formula & symmetry & case & functional & remark & result & measured \\
\hline
zinc blende CaO & - & - & r²SCAN+D4 & - & mean electronic relative permittivity 3.089; long-wavelength refractive index (mean over directions) 1.758; birefringence (extraordinary less ordinary index) 0.000 & CaO (Fm-3m): refractive index 1.804 (extrapolated to infinite wavelength); CaO (rocksalt, Fm-3m): electronic permittivity 3.33 \\
BaAl$_2$SiSe$_6$ & #1 & - & SOGGA11 & - & mean electronic relative permittivity 5.871; long-wavelength refractive index (mean over directions) 2.423 & - \\
CdMgZnS$_3$ & #9 & - & r2SCAN & - & mean electronic relative permittivity 4.820; long-wavelength refractive index (mean over directions) 2.196 & - \\
Al$_4$AsSb$_3$ & #115 & - & PBEsol & doubtful & mean electronic relative permittivity 11.83; long-wavelength refractive index (mean over directions) 3.440 & - \\
Al6AsSb5 & Pmm2 & - & PBEsol & doubtful & mean electronic relative permittivity 11.68; mean lattice thermal conductivity at 300 K 25.88 W/(m K); mean lattice thermal conductivity at 300 K with a single isotope of each element 26.25 W/(m K); long-wavelength refractive index (mean over directions) 3.418 & - \\
Ba$_3$SrTa$_2$O$_9$ & #164 & - & r²SCAN+D3(BJ)-ATM & - & mean electronic relative permittivity 4.115; long-wavelength refractive index (mean over directions) 2.029; birefringence (extraordinary less ordinary index) -0.051 & - \\
Tl$_2$BaSn$_2$Te$_4$ & #12 & +3% uniaxial deformation along [010] & r2SCAN & doubtful & mean electronic relative permittivity 12.16; long-wavelength refractive index (mean over directions) 3.487 & - \\
MgH$_4$O$_2$I$_2$ & #12 & - & LDA & - & mean electronic relative permittivity 3.029; long-wavelength refractive index (mean over directions) 1.740 & - \\
Cd2Si2P3Sb & C2 & on the lattice of Cd2Si2P3As & PBEsol & doubtful & mean electronic relative permittivity 12.67; long-wavelength refractive index (mean over directions) 3.560 & - \\
CsAuClF$_2$ & #12 & - & PBEsol & - & mean electronic relative permittivity 2.642; long-wavelength refractive index (mean over directions) 1.625 & - \\
Ca$_2$AlBiO$_6$ & #146 & - & r²SCAN+D3(BJ)-ATM & - & mean electronic relative permittivity 3.980; long-wavelength refractive index (mean over directions) 1.995; birefringence (extraordinary less ordinary index) -0.152 & - \\
Ga$_4$AlBP$_6$ & #156 & - & PBEsol & doubtful & mean electronic relative permittivity 10.35; mean lattice thermal conductivity at 300 K 17.79 W/(m K); lattice thermal conductivity across the c axis at 300 K 19.72 W/(m K); lattice thermal conductivity along the c axis at 300 K 13.91 W/(m K); mean lattice thermal conductivity at 300 K with a single isotope of each element 18.26 W/(m K); long-wavelength refractive index (mean over directions) 3.217 & - \\
K2PbSe2O8 & R-3m & -1.6% biaxial strain in the (11-20) plane & r2SCAN & - & mean electronic relative permittivity 3.110; long-wavelength refractive index (mean over directions) 1.763 & - \\
elpasolite Cs$_2$NaInBr$_6$ & - & - & r2SCAN & - & mean electronic relative permittivity 3.100; long-wavelength refractive index (mean over directions) 1.761; birefringence (extraordinary less ordinary index) 0.000 & - \\
CsBr2 & C2/m & - & HLE16 & - & mean electronic relative permittivity 3.126; long-wavelength refractive index (mean over directions) 1.768 & - \\
NaZrO3 & C2/m & - & r²SCAN+D3(BJ) & - & mean electronic relative permittivity 3.569; long-wavelength refractive index (mean over directions) 1.889 & - \\
AlPOSe3 & P1 & - & PBEsol & - & mean electronic relative permittivity 5.636; long-wavelength refractive index (mean over directions) 2.374 & - \\
MgHgS$_2$ & #26 & - & AK13 & - & mean electronic relative permittivity 4.679; long-wavelength refractive index (mean over directions) 2.163 & - \\
Al$_3$BP$_3$As & #25 & under biaxial strain of +0.75% in the (001) plane & r2SCAN & doubtful & mean electronic relative permittivity 8.547; long-wavelength refractive index (mean over directions) 2.924 & - \\
Li$_2$PtO$_3$ & #12 & - & HLE16 & - & mean electronic relative permittivity 5.250; long-wavelength refractive index (mean over directions) 2.291 & - \\
Sr$_4$YSc$_7$O$_{16}$ & #6 & at a pressure of 4 GPa & r²SCAN+D3(BJ)-ATM & - & mean electronic relative permittivity 4.162; long-wavelength refractive index (mean over directions) 2.040 & - \\
BaSrPI & R3m & - & PBEsol & - & mean electronic relative permittivity 6.077; long-wavelength refractive index (mean over directions) 2.465 & - \\
GaAl$_3$As$_3$Sb & #25 & - & PBEsol & doubtful & mean electronic relative permittivity 11.38; mean lattice thermal conductivity at 300 K 27.22 W/(m K); mean lattice thermal conductivity at 300 K with a single isotope of each element 27.53 W/(m K); long-wavelength refractive index (mean over directions) 3.373 & - \\
NaBrCl$_2$ & #194 & - & r2SCAN & - & mean electronic relative permittivity 3.074; long-wavelength refractive index (mean over directions) 1.753; birefringence (extraordinary less ordinary index) 0.738 & - \\